First-principles data

With PBE0-D3(BJ)/SMD//B3LYP-D4 with 12 explicit outer waters, we obtain for the aqueous acid–base equilibrium [WO₂(C₃H₃O₄)(OH)(H₂O)] ⇌ H⁺ + [WO₂(C₃H₂O₄)(OH)(H₂O)]⁻ (ligand, in any protonation state: malonate) (remark: the same calculation in ωB97M-V/SMD missed its lab check; the method's mean absolute error on like measurements is 2.2 log units) an acid dissociation constant (pKa) at 25 °C of -1.9.
Calculations on the aqueous acid–base equilibrium [TaO(C₂H₄NO₂)(OH)₂(H₂O)] ⇌ H⁺ + [TaO(C₂H₄NO₂)(OH)₃]⁻ (ligand, in any protonation state: glycinate) with DLPNO-CCSD(T)/CBS//B3LYP-D4 plus ωB97M-V/SMD solvation with no outer waters and a literature proton hydration energy (remark: the same calculation in ωB97M-V/SMD missed its lab check; the method's mean absolute error on like measurements is 4.4 log units) yield an acid dissociation constant (pKa) at 25 °C of 7.4.
With DLPNO-CCSD(T)/CBS//B3LYP-D4 plus ωB97M-V/SMD solvation with no outer waters and a literature proton hydration energy, we obtain for the aqueous deprotonation with ligand loss [Zn(NO₃)(H₂O)₅]⁺ → [Zn(NO₃)(OH)(H₂O)₃] + H₂O + H⁺ (ligand, in any protonation state: nitrate) (remark: the same calculation in ωB97M-V/SMD missed its lab check; the method's mean absolute error on like measurements is 4.4 log units) an acid dissociation constant (pKa) at 25 °C of 7.4.
Calculations on the conversion of [Mn(OH)₂(H₂O)₄] to [Mn(OH)₃(H₂O)₂]⁻ in water by H⁺ dissociation coupled with H₂O elimination with ωB97M-V/SMD//B3LYP-D4 with 12 explicit outer waters (remark: this method missed its lab check; the method's mean absolute error on like measurements is 1.6 log units) yield an acid dissociation constant (pKa) at 25 °C of 12.9 and a ΔrG° at 25 °C of 73.4 kJ mol⁻¹.
Calculations on the aqueous acid–base equilibrium [Cu(C₅H₇O₂)(H₂O)] ⇌ H⁺ + [Cu(C₅H₇O₂)(OH)]⁻ (ligand, in any protonation state: acetylacetonate) with DLPNO-CCSD(T)/CBS//B3LYP-D4 plus ωB97M-V/SMD solvation with no outer waters and a literature proton hydration energy (remark: the same calculation in ωB97M-V/SMD missed its lab check; the method's mean absolute error on like measurements is 4.4 log units) yield an acid dissociation constant (pKa) at 25 °C of 11.8.
Calculations on the aqueous equilibrium CH2O2 ⇌ CHO2⁻ + H⁺ (ligand, in any protonation state: formate) with ωB97M-V/SMD//B3LYP-D4 with 12 explicit outer waters (remark: the method's mean absolute error on like measurements is 1.1 log units) yield an acid dissociation constant (pKa) at 25 °C of 2.2 and a ΔrG° at 25 °C of 12.3 kJ mol⁻¹.
With ωB97M-V/C-PCM//B3LYP-D4 with no outer waters and a literature proton hydration energy, we obtain for the aqueous deprotonation with ligand loss [Cu(C₂H₇O₇P₂)(H₂O)₄]⁺ → [Cu(C₂H₆O₇P₂)(H₂O)₃] + H₂O + H⁺ (ligand, in any protonation state: 1-hydroxyethane-1,1-diphosphonate) (remark: the same calculation in ωB97M-V/SMD missed its lab check) an acid dissociation constant (pKa) at 25 °C of -5.5.
With PBE0-D3(BJ)/SMD//B3LYP-D4 with no outer waters and a literature proton hydration energy, we obtain for the aqueous equilibrium [Pd(H2O)4]²⁺ ⇌ [Pd(OH)(H2O)3]⁺ + H⁺ (remark: the same calculation in ωB97M-V/SMD missed its lab check; the method's mean absolute error on like measurements is 4.1 log units) an acid dissociation constant (pKa) at 25 °C of -0.5.
With DLPNO-CCSD(T)/CBS//B3LYP-D4 plus ωB97M-V/SMD solvation with no outer waters and a literature proton hydration energy, we obtain for the aqueous acid–base equilibrium [TaF₄(OH)(H₂O)] ⇌ H⁺ + [TaF₄(OH)₂]⁻ (remark: the same calculation in ωB97M-V/SMD missed its lab check; the method's mean absolute error on like measurements is 4.4 log units) an acid dissociation constant (pKa) at 25 °C of -1.3.
Calculations on the aqueous equilibrium C2H6O7P2²⁻ ⇌ C2H5O7P2³⁻ + H⁺ (ligand, in any protonation state: 1-hydroxyethane-1,1-diphosphonate) with ωB97M-V/C-PCM//B3LYP-D4 with no outer waters and a literature proton hydration energy (remark: the same calculation in ωB97M-V/SMD missed its lab check) yield an acid dissociation constant (pKa) at 25 °C of 12.2.
With r²SCAN-D4/SMD//B3LYP-D4 with no outer waters and a literature proton hydration energy, we obtain for the aqueous acid–base equilibrium [Ru(C₆H₅O₇)(H₂O)₃] ⇌ H⁺ + [Ru(C₆H₅O₇)(OH)(H₂O)₂]⁻ (ligand, in any protonation state: citrate) (remark: the same calculation in ωB97M-V/SMD missed its lab check; the method's mean absolute error on like measurements is 4.0 log units) an acid dissociation constant (pKa) at 25 °C of 4.4.
With ωB97M-V/C-PCM//B3LYP-D4 with no outer waters and a literature proton hydration energy, we obtain for the aqueous equilibrium [SnF(OH)3(H2O)2] ⇌ [SnF(OH)4(H2O)]⁻ + H⁺ (remark: the same calculation in ωB97M-V/SMD missed its lab check) an acid dissociation constant (pKa) at 25 °C of 3.6.